First-principles data

formula & symmetry & system & functional & remark & surface energy σ [J/m²] \\
\hline
cubic antiperovskite Mg₃SbN (210) & - & - & r²SCAN & - & 1.11 \\
Cs₂GeSe₃ (111̄) & C2/m & - & r2SCAN+rVV10 & - & 0.20 \\
Ti₄CN₂ (023) & Cmcm & - & r2SCAN+rVV10 & - & 2.37 \\
HgAs₂ (001) & C2/m & - & r2SCAN+D4 & - & 0.24 \\
YLaS₃ (100) & P2₁/m & - & r²SCAN & - & 0.76 \\
SiBr₂Cl₂ (203̄) & C2/c & - & r2SCAN+rVV10 & - & 0.10 \\
Mn5Fe3 & Cmmm & (221) surface & r²SCAN & - & 2.01 \\
Pd₃Te (310) & I4̄ & - & r²SCAN & perhaps lowered by a distortion & 0.72 \\
InSc₃S (103) & Pnma & - & r2SCAN+rVV10 & - & 1.39 \\
Al₆NbZr (101) & P4/mmm & - & r2SCAN+rVV10 & - & 2.00 \\
Zr₅Si₄ (120) & Pnma & - & r²SCAN & - & 1.91 \\
BiSrO₃ (112̄0) & R3 & - & r²SCAN & - & 0.76 \\
AgPd₂ (102) & I4/mmm & - & r²SCAN & - & 1.43 \\
Zn₃Ir₄Si (001) & I4/mmm & - & r²SCAN & - & 2.30 \\
Al₂CuAgSe₄ (110) & I4̄ & - & r²SCAN & - & 0.64 \\
NiLa₂ (010) & Pnma & no spin & r²SCAN & - & 0.74 \\
NiSeO₄ (011) & Cmcm & - & r2SCAN+U & - & 0.63 \\
AlTi₃O (010) & Cmcm & - & r²SCAN & - & 2.04 \\
SnC6P2H18Cl4 & P21/c & (11-2) surface & r2SCAN+rVV10 & - & 0.16 \\
Heusler ScCu2In & Fm-3m & (211) surface & r²SCAN & - & 1.50 \\
NiSnO3 & R-3 & (10-17) surface & r2SCAN+U & - & 1.19 \\
SnCdCu₂S₄ (112) & I4̄ & - & r²SCAN & may be polar & 0.50 \\
AlMoGe (101̄0) & P3₂12 & - & r²SCAN & - & 1.96 \\
CdCuAgGeSe₄ (101) & I4̄ & - & r2SCAN+rVV10 & - & 0.56 \\
Pd4Se & P-421c & (001) surface & r²SCAN & - & 1.20 \\
SrSi₂B₂O₈ (101) & P1̄ & - & r2SCAN+rVV10 & - & 0.88 \\
AsTe (100) & Fm3̄m & - & r²SCAN & - & 0.21 \\
chalcopyrite AlCuSe₂ (102) & I4̄2d & - & r²SCAN & - & 0.53 \\
cubic NbSrO₃ (310) & - & - & r2SCAN+rVV10 & - & 1.59 \\
SnZn₂SiP₄ (102) & I4̄ & - & r²SCAN & - & 0.92 \\
Au₆Pd (101̄0) & R3̄m & - & r²SCAN & - & 1.04 \\
CuAl2-type Mo₂B (101) & - & - & r²SCAN & - & 3.20 \\